{"compound": "Ba3HfSn2O9 (barium hafnium tin oxide)", "space_group": "Cmmm", "method": "B3LYP", "calculated energy band gap [eV]": 4.23}
{"compound": "rhombohedral BiBa2SbO6", "system": "+0.8% (10-10) biaxial strain", "method": "SCAN", "calculated energy band gap [eV]": 2.09}
{"compound": "HgSn2SeTe2", "space_group": "P3m1", "method": "DFT (PBE)", "mass density [g cm⁻³]": 7.161, "mean nearest-neighbour (NN) spacing [Å]": 3.064, "unit-cell edge length a [Å]": 4.408, "c-axis length [Å]": 10.64, "Hg-site bond length averaged over the 6 nearest neighbours [Å]": 3.069}
{"compound": "Nb3AsP2", "space_group": "Cm", "system": "+2.25% (001) biaxial strain", "method": "PET-OMAD-S (machine-learned potential)", "strain energy per atom [meV/atom]": 12.75, "mean in-plane stress (negative in compression) [GPa]": 5.614}
{"compound": "Ti2HfSiO8", "space_group": "Pmmm", "system": "at 2.5 GPa", "method": "r2SCAN meta-GGA", "volume [Å^3/atom]": 10.3}
{"compound": "LiSbO2", "space_group": "R-3m", "method": "DFT (PBE)", "unit-cell edge length a [Å]": 3.371, "c-axis length [Å]": 15.73, "mass density [g cm⁻³]": 5.173, "mean nearest-neighbour (NN) spacing [Å]": 2.339}
{"compound": "PtCu3", "space_group": "Pm-3m", "expt.": "a = 3.68 Å (cP4)", "method": "DFT (PBEsol)", "mass density [g cm⁻³]": 13.02, "mean nearest-neighbour (NN) spacing [Å]": 2.591, "unit-cell edge length a [Å]": 3.664, "Cu-site bond length averaged over the 12 nearest neighbours [Å]": 2.591}
{"compound": "ZnSiN2 (zinc silicon nitride)", "space_group": "R3m", "system": "-0.8% (0001) biaxial strain", "method": "DFT (PBEsol)", "unit-cell edge length a [Å]": 3.034, "c-axis length [Å]": 15.56, "mass density [g cm⁻³]": 4.879, "mean nearest-neighbour (NN) spacing [Å]": 1.774, "shortest N–neighbor distance in the first coordination shell [Å]": 1.651, "distance from nitrogen to the furthest atom in its first coordination sphere [Å]": 2.089}
{"compound": "ordered GaSe0.5S0.5", "system": "freestanding sheet", "method": "DFT-LDA", "lowest ω_opt(Γ) (< 0 if imaginary) [1/cm]": 61.60}
{"compound": "HfTi7Si8", "space_group": "Pmmm", "method": "DFT (PBEsol)", "ΔH_f [eV atom⁻¹]": -0.59}
{"compound": "RbCsTeI6", "space_group": "F-43m", "system": "+1.5% uniaxial strain parallel to [001]", "method": "DFT (PBE)", "volume [Å^3/atom]": 48.3}
{"compound": "LiMnF3 (lithium manganese fluoride)", "space_group": "Pm-3m", "method": "HSEsol", "magnetic moment [μ_B/atom]": 0.00}